First-principles data

Calculations on tetragonal GaB4As4Sb in I-4 with PBEsol yield a mean atomic volume of 16.0 A^3/atom.
With r²SCAN+D3(BJ), we obtain for triclinic Pt4SeS5Te2 in P1 a mean atomic volume of 20.1 A^3/atom.
With SevenNet-0+D3(BJ) (machine-learned potential), we obtain for tetragonal Rb2TiCl4Br2 in I4/mmm a mean atomic volume of 28.9 A^3/atom.
Calculations on orthorhombic MgLaSn in Fmmm with SOGGA11 yield a mean atomic volume of 29.9 A^3/atom.